Calculated properties

Crystal, Method, Remark, Result
silver containing trace bismuth at 370 °C under an applied +0.4 GPa, VASP (PBE), positive pressure is hydrostatic tension, binding energy of the solute–vacancy pair 0.277 eV; solute relaxation volume Ω_rel 13.3 Å3; hopping attempt frequency 1.73 THz; decimal logarithm of the solute diffusion coefficient in square centimetres per second -11.05
Sb in Cu at 230 °C and +0.9 GPa, our DFT code (LDA), positive pressure is hydrostatic tension, binding energy of the solute–vacancy pair 0.590 eV; solute relaxation volume Ω_rel 11.0 Å3; Q (impurity diffusion) 1.62 eV; decimal logarithm of the solute diffusion coefficient in square centimetres per second -18.26